DFT results

| crystal | system | theory | remark | result |
|---|---|---|---|---|
| interstitial O inside the layer in free-standing monolayer 2H-MoS2 | - | HSE06 | the same atoms are lower as another defect; such sites, shapes and spins missed their lab check | net spin moment (charge +1) 1 μB; distance from the O atom to its nearest neighbour, Mo (charge +1) 1.96 Å; Bader charge of the O atom (charge +1) -0.99 e; net spin moment (charge 0) 0.0 μB; distance from the O atom to its nearest neighbour, Mo (charge 0) 1.93 Å; Bader charge of the O atom (charge 0) -1.13 e |
| C vacancy with N in place of Si beside it near the interface of SiO2 on the polar faces of 4H-SiC | 3.8 Å into the 4H-SiC from interface 1, the Si face, (0001), of 4H-SiC against SiO2 | HSE06 | one site in one model; the defect moves or rebonds away from this site | net spin moment (charge state -3) 0.00 μB |
| O vacancy with 2 of its neighboring O swapped for 2 N, near the a-SiO<sub>2</sub>/a-InGaZnO<sub>4</sub> interface | 1.3 Å into the amorphous InGaZnO4 from interface 1 | HSE06 | one site in one model | net spin moment (charge state -2) 0.00 μB |
| O vacancy near the interface of SiO2 on Si(001) under 1.5% biaxial tension | 2.7 Å into the amorphous SiO2 from interface 1, at a site bonded to 2 Si | HSE06 | one site in one model | net spin moment (charge state +2) 0.00 μB; shortest distance across the vacancy, Si-Si (charge state +2) 5.11 Å |
| a-Al<sub>2</sub>O<sub>3</sub>/a-InGaZnO<sub>4</sub> interface with a nearby oxygen vacancy | 0.4 Å into the amorphous Al2O3 from interface 2, at a site bonded to 2 Al + 2 In | HSE06 | one site in one model | net spin moment (charge state +1) 1 μB; shortest distance across the vacancy, Al-In (charge state +1) 3.34 Å; largest Hirshfeld spin of one atom, on In (charge state +1) 0.29 μB |
| O-deficient site (V_O) with added N close to the a-Al<sub>2</sub>O<sub>3</sub>/a-InGaZn<sub>4</sub>O<sub>7</sub> interface | 6.4 Å into the amorphous InGaZn4O7 from interface 1 | HSE06 | one site in one model | net spin moment (charge state +3) 2 μB; length of the N atom's shortest bond, to O (charge state +3) 1.242 Å; intrinsic atomic orbital (IAO) charge of the N atom (charge state +3) -0.13 e; largest Hirshfeld spin of one atom, on N (charge state +3) 1.08 μB |